Computed values

Compound  Space group  System  expt.  Functional  Remark  Result
rock-salt PbTe  -  (0 0 1) surface, 12.9-Å-thick slab  bulk PbTe (rocksalt, Fm-3m): smallest direct gap = 0.32 eV (300 K, direct)  HSE06  doubtful: the k-points may have missed a band edge, or a crossing of bands  computed smallest valence-to-conduction band gap at the same k-point 1.636 eV
HfGeSi2O8  #21  -  -  PBE  doubtful  hole conductivity effective mass (directional harmonic mean) 2.910 mₑ